DFT results

r2SCAN+rVV10 gives a rearranged form of fluorinated monoclinic HfO2(-111), with F, after adsorbing 6.1 HF per nm² (1.31 nm² cell) (remark: a rebuilt layer, which a real surface needn't reach; from a provisional projection) a bond-averaged F-Hf ICOHP for added F atoms with Hf coordination number 1 of -6.61 eV and an avg. F-Hf bond order from ICOBI, added F on 1 Hf of 0.76.